First-principles data

tetragonal La2CoNi3Si4 (P-4m2, #115) | DFT-r2SCAN | plasma frequency ω_p: 4.16 eV | v_F,rms: 4.42 ×10⁵ m/s | ρ_0 × λ: 13.6 ×10⁻¹⁶ Ω m² | smallest principal plasma frequency: 4.01 eV | highest plasma frequency ω_p in any direction: 4.45 eV | ρλ along the most favorable axis: 13.4 ×10⁻¹⁶ Ω m²
hexagonal Mg14InBi (P-6m2, #187) | DFT-r2SCAN | E_f: -0.04 eV/atom
MnTa2O6 (Pbcn) | r2SCAN+U shifted to the HSE06 gap | direct-transition absorption onset at α = 1 × 10⁴ cm⁻¹: 3.35 eV | calculated E_onset − E_g: 0.14 eV | direct-transition absorption onset at α = 10 × 10⁴ cm⁻¹: 3.79 eV | coefficient of direct absorption for 589 nm light: 0.00 per μm | ideal solar cell efficiency for a 0.5 μm thick absorber with direct absorption only: 1.9 %
triclinic C40H24F4N2O8Rh2 (P-1, #2) | r2SCAN+rVV10 | m_h* (∥ a): 0.63 mₑ